Q: What does WC give for HfO2 (P42/nmc, No. 137) (remark: doubtful: it includes the strain energy of another functional's geometry)?
A: The total energy with respect to the P21/c structure is 44.96 meV/atom.

Q: What does LDA give for rutile-type ZrO2 (P42/mnm) (remark: doubtful: it includes the strain energy of another functional's geometry)?
A: The total energy with respect to the P21/c structure is 101.0 meV/atom.

Task: estimate the SevenNet-l3i5 (machine-learned potential) result for NaSb (P63/mmc, No. 194) (initial structure: NiAs type).
Answer: total energy with respect to the P21/c structure 511.2 meV/atom

Q: What does LDA give for SbNbO4 (P21/c, No. 14) (initialized in the P-1 phase) (remark: doubtful: it includes the strain energy of another functional's geometry)?
A: The total energy with respect to the P21/c structure is -0.03 meV/atom.

Task: estimate the GFN1-xTB (tight binding) result for CuCl2 (Fm-3m, No. 225) (remark: doubtful: the reference from which the result counts may be unsound).
Answer: total energy with respect to the P21/c structure 319.0 meV/atom

Task: estimate the r2SCAN result for TcO2 (I41/amd) (remark: doubtful: it includes the strain energy of another functional's geometry).
Answer: total energy with respect to the P21/c structure 326.6 meV/atom

Task: estimate the GFN1-xTB (tight binding) result for ZrS2 (P42/nmc, No. 137).
Answer: total energy with respect to the P21/c structure 50.01 meV/atom

Task: estimate the r2SCAN result for TiSnPb2O6 (R3m, No. 160) (remark: doubtful: it includes the strain energy of another functional's geometry).
Answer: total energy with respect to the P21/c structure -5.93 meV/atom